Calculated properties

When interstitial H near the interface of SiO2 on Si(001) under 1.5% biaxial tension (0.4 Å inside a-SiO<sub>2</sub> from interface 1, coordinated by 1 Si (q = +1) or 1 H (q = -1)) is calculated with DFT-HSE06 (remark: one site in one model; one charge is only metastable; includes a wider rearrangement of the stack; the defect moves or rebonds away from this site; not converged with the cell's size; its depth differs with its charge; this method missed its lab check), the (+1/-1) charge transition level above the Si VBM is 1.00 eV, the distance of the (+1/-1) trap level below E<sub>C</sub> of Si is -0.12 eV, the (+1/-1) charge transition level above the VBM of amorphous SiO<sub>2</sub> is 4.54 eV and the E<sub>C</sub> − E<sub>t</sub> (+1/-1, a-SiO<sub>2</sub>) is 2.93 eV.